DFT results

Al(H2PO2)3 (space group C2/c) by r²SCAN -> conduction-band effective mass 0.99 m_e
Eu3Gd(PO4)4 (space group Cm) by r2SCAN shifted to the HSE06 gap -> RI (long-wavelength limit) 1.78, clamped-ion dielectric permittivity ε(∞) 3.17, index of refraction at 589 nm 1.83, long-wavelength refractive-index anisotropy 0.110, birefringence value (Δn) at λ = 589 nm 0.127, reciprocal dispersive power 15